Q: What does HSE06 hybrid DFT give for cubic Ga1 Ge1 Ir1 (F4̄3m) (using the CoGaGe cell parameters)?
A: The average DOS within approximately ±0.2 eV of the Fermi level is 0.366 states/eV per atom and the mean magnitude of the group velocity on the Fermi surface is 10.39 10⁵ m/s.

Q: What does HSE06 hybrid DFT give for Mo4CuAl3 (P3m1)?
A: The average DOS within approximately ±0.2 eV of the Fermi level is 0.563 states/eV per atom.